Cs2RuO4 [Pnma] was studied in r2SCAN meta-GGA, where its density equals 4.51 g/cm3, its E_hull (compound itself excluded from the hull) equals -60 meV per atom and its energy of cohesion equals 4.22 eV per atom.

Th2SbN2 [I4/mmm] was studied in r2SCAN meta-GGA, where its modulus of rigidity (G) equals 38 GPa and its E-modulus equals 97 GPa.

Mg2Cd3TeS4 [Cmc21] (light: lamp, lifetime: 1, gap: HSE06, bands: semilocal) was studied in AMSET (on r2SCAN's bands), where its μn in the cell equals 162.3 cm²/Vs and its hole mobility in the cell equals 7.9 cm²/Vs.

Within PBEsol+DMFT at 600 K with a fixed double counting, paramagnetic, V3Ga2C [P4_132] is found to have a DMFT-calculated electronic gap of the paramagnet of 0.0 eV, a ratio of the DMFT effective mass to the band mass of 1.30, a DMFT electronic specific heat coefficient per formula unit of 8.0 mJ/(mol K²), a max. local √⟨m_z²⟩ (DMFT) of 1.81 Bohr magnetons and a maximum persistent local magnetic moment along one axis in the paramagnetic state (DMFT) of 0.20 Bohr magnetons.